* interstitial H solute at the [001] Σ5 (310) symmetric tilt grain boundary in L1₂-structured Al3Sc, 1 solute atom per 1.06 nm²: r2SCAN (remark: not checked against measurements) lowest segregation energy relative to an interstitial site in bulk Al3Sc (negative = favored) -0.74 eV